In2GaPAs2 [No. 6] by r²SCAN (remark: doubtful: the gap is so narrow that the bands may be inverted) => directional harmonic mean hole mass ⟨1/mh*⟩⁻¹ 0.082 m_0
C9H9ClN2O2 [No. 2], +1.6% (001) biaxial strain by r2SCAN+D3(BJ) => directional harmonic mean hole mass ⟨1/mh*⟩⁻¹ 2.709 m_0, energy relative to the unstrained structure 0.251 meV atom⁻¹, mean in-plane stress (negative in compression) 0.270 GPa
CdS [No. 119], cell parameters taken from MnS by SCAN => directional harmonic mean hole mass ⟨1/mh*⟩⁻¹ 0.365 m_0; vs measured: unstrained CdS (wurtzite, zincblende): hole mass 0.8 m_e (300 K)
AsSeBr [No. 156] by r2SCAN+rVV10 => directional harmonic mean hole mass ⟨1/mh*⟩⁻¹ 0.707 m_0, 50th-percentile optical transition energy 3.556 eV
Ba2AgLiTe2F2 [P-4m2] by rSCAN => directional harmonic mean hole mass ⟨1/mh*⟩⁻¹ 0.567 m_0
Mg6SeS2Te3 [P31m], -0.5% biaxial strain in the (0001) plane by r²SCAN (remark: doubtful) => directional harmonic mean hole mass ⟨1/mh*⟩⁻¹ 0.508 m_0
ZrTeS4 [No. 10] by MS0 => directional harmonic mean hole mass ⟨1/mh*⟩⁻¹ 0.222 m_0
C5H16N2O10P2 [No. 2], under 0.5 GPa by optPBE-vdW (remark: doubtful) => directional harmonic mean hole mass ⟨1/mh*⟩⁻¹ 8.257 m_0
ZnGa2SSe3 [No. 1] by mBJ => directional harmonic mean hole mass ⟨1/mh*⟩⁻¹ 0.521 m_0
Bi2InGaC2O2 [No. 156], cell parameters taken from Y2InGaC2O2 by WC => directional harmonic mean hole mass ⟨1/mh*⟩⁻¹ 0.617 m_0
KLaHf2O6 [No. 38] by BLYP => directional harmonic mean hole mass ⟨1/mh*⟩⁻¹ 1.394 m_0
ZrS2 [P63mc], -1% biaxial strain in the (0001) plane by LDA => directional harmonic mean hole mass ⟨1/mh*⟩⁻¹ 0.352 m_0
K2LiBi [No. 63] by WC => directional harmonic mean hole mass ⟨1/mh*⟩⁻¹ 1.445 m_0
MgAl2Se4 [No. 39] by MS-PBEl => directional harmonic mean hole mass ⟨1/mh*⟩⁻¹ 1.272 m_0
Rb2SnH5F [No. 107], under uniaxial strain of +2.25% in the [100] direction, other dimensions fixed by PBEsol => directional harmonic mean hole mass ⟨1/mh*⟩⁻¹ 0.993 m_0, 50th-percentile optical transition energy 7.069 eV, energy relative to the unstrained structure 0.416 meV atom⁻¹, axial stress under uniaxial loading (tensile positive) 0.559 GPa
BaSiF6 [No. 148] by optPBE-vdW (remark: doubtful) => directional harmonic mean hole mass ⟨1/mh*⟩⁻¹ 3.569 m_0